First-principles data

Task: estimate the r²SCAN result for GeSi4C [Imm2] (+2.4% uniaxial strain along [010]).
Answer: distance from silicon to the furthest atom in its first coordination sphere 2.420 Å and ⟨ε⊥⟩ -0.515 %

Q: What does r²SCAN give for ordered Y2Si2.5Ge0.5 [C2/m] (+0.5% uniaxial strain along [001])?
A: The distance from silicon to the furthest atom in its first coordination sphere is 3.021 Å and the ⟨ε⊥⟩ is -0.107 %.

Q: What does r²SCAN give for HfTiSiGe [P2_1/m] (+2.4% biaxial strain in the (001) plane)?
A: The distance from silicon to the furthest atom in its first coordination sphere is 2.864 Å and the strain component in the direction normal to (001) is -2.077 %.

Task: estimate the r²SCAN result for the lanthanum ruthenium silicide LaRu2Si [Cmcm].
Answer: distance from silicon to the furthest atom in its first coordination sphere 2.503 Å

Q: What does r²SCAN give for the tantalum niobium nickel silicide TaNbNi2Si2 [Pmn2_1]?
A: The distance from silicon to the furthest atom in its first coordination sphere is 2.655 Å.

Task: estimate the r²SCAN result for Co3Ni3Ge2Si4 [Pm] (at 4 GPa).
Answer: distance from silicon to the furthest atom in its first coordination sphere 2.682 Å and relative volume variation -2.061 %

Q: What does r²SCAN give for the yttrium aluminum silicide Y2Al3Si2 [C2/m] (-2.4% biaxial strain in the (100) plane)?
A: The distance from silicon to the furthest atom in its first coordination sphere is 2.983 Å and the strain component in the direction normal to (100) is 1.170 %.

Task: estimate the r²SCAN result for TiSiGe [Fdd2] (+1% uniaxial strain along [100]).
Answer: distance from silicon to the furthest atom in its first coordination sphere 2.856 Å and ⟨ε⊥⟩ -0.134 %